{"formula": "gas-phase negative ion formation via e⁻ + BOCl → BCl + O⁻", "xc": "r²SCAN-D4//ωB97X-D3(BJ)", "remark": "not checked against measurements", "E_th (thermochemical, 0 K) [eV]": 6.90}
{"formula": "gas-phase ion-pair formation e⁻ + InMe(SH) → InMe⁺ + SH⁻ + e⁻", "xc": "PBE0-D3(BJ)//ωB97X-D3(BJ)", "remark": "not checked against measurements", "E_th (thermochemical, 0 K) [eV]": 7.01}
{"formula": "gas-phase dissociative ionization e⁻ + NiCp(allyl) → Ni(allyl)⁺ + Cp + 2 e⁻", "xc": "B2GP-PLYP-D3(BJ)//ωB97X-D3(BJ)", "remark": "not checked against measurements", "E_th (thermochemical, 0 K) [eV]": 10.62}
{"formula": "the gas-phase dissociative ionization e⁻ + SiH2Me2 → SiH2Me + CH3⁺ + 2 e⁻", "xc": "ωB97M-V//ωB97X-D3(BJ)", "remark": "not checked against measurements", "E_th (thermochemical, 0 K) [eV]": 13.63}
{"formula": "gas-phase negative ion formation via e⁻ + HfBr2 → HfBr + Br⁻", "xc": "r²SCAN-D4//ωB97X-D3(BJ)", "remark": "not checked against measurements", "E_th (thermochemical, 0 K) [eV]": 1.45}
{"formula": "gas-phase ion-pair formation e⁻ + TaCl4(NMe2) → TaCl4⁺ + NMe2⁻ + e⁻", "xc": "PBE0-D3(BJ)//ωB97X-D3(BJ)", "remark": "not checked against measurements", "E_th (thermochemical, 0 K) [eV]": 9.89}
{"formula": "gas-phase dissociative ionization e⁻ + InMe2(NMe2) → InMe(NMe2) + CH3⁺ + 2 e⁻", "xc": "r²SCAN-D4//ωB97X-D3(BJ)", "remark": "not checked against measurements", "E_th (thermochemical, 0 K) [eV]": 12.59}
{"formula": "gas-phase ion-pair dissociation e⁻ + VOBr2 → VOBr⁺ + Br⁻ + e⁻", "xc": "CCSD(T)//ωB97X-D3(BJ)", "remark": "not checked against measurements; some of this molecule's thresholds have a large triples correction", "E_th (thermochemical, 0 K) [eV]": 8.91}
{"formula": "gas-phase dissociative electron attachment e⁻ + BH(OMe) → BH⁻ + OCH3", "xc": "r²SCAN-D4//ωB97X-D3(BJ)", "remark": "not checked against measurements", "E_th (thermochemical, 0 K) [eV]": 4.85}
{"formula": "gas-phase dissociative electron attachment e⁻ + InCl2(OMe) → InCl2⁻ + OCH3", "xc": "CCSD(T)//ωB97X-D3(BJ)", "remark": "not checked against measurements", "E_th (thermochemical, 0 K) [eV]": -0.37}
{"formula": "gas-phase reaction of Ir(NO) with a free electron to produce Ir and the NO⁻ anion", "xc": "PBE0-D3(BJ)//ωB97X-D3(BJ)", "remark": "not checked against measurements; includes a large, rough spin-orbit shift", "E_th (thermochemical, 0 K) [eV]": 2.46}
{"formula": "the gas-phase dissociative ionization e⁻ + ZnH(SiH3) → ZnH⁺ + SiH3 + 2 e⁻", "xc": "ωB97M-V//ωB97X-D3(BJ)", "remark": "not checked against measurements", "E_th (thermochemical, 0 K) [eV]": 10.80}
{"formula": "dissociative ionization of gaseous BH(NH3) into B(NH3) + H⁺ + 2 e⁻ by electron impact", "xc": "PBE0-D3(BJ)//ωB97X-D3(BJ)", "remark": "not checked against measurements; a ground state's spin is unsure", "E_th (thermochemical, 0 K) [eV]": 17.10}
{"formula": "dissociative electron attachment to gas-phase SnH(CF3) producing SnH⁻ and CF3", "xc": "r²SCAN-D4//ωB97X-D3(BJ)", "remark": "not checked against measurements", "E_th (thermochemical, 0 K) [eV]": 0.84}
{"formula": "gas-phase dissociative ionization e⁻ + WF6(PMe3) → WF6⁺ + PMe3 + 2 e⁻", "xc": "PBE0-D3(BJ)//ωB97X-D3(BJ)", "remark": "not checked against measurements", "E_th (thermochemical, 0 K) [eV]": 14.39}
{"formula": "Cl⁻ formation from gas-phase BrCl by electron attachment with loss of atomic Br", "xc": "PBE0-D3(BJ)//ωB97X-D3(BJ)", "remark": "not checked against measurements", "E_th (thermochemical, 0 K) [eV]": -1.28}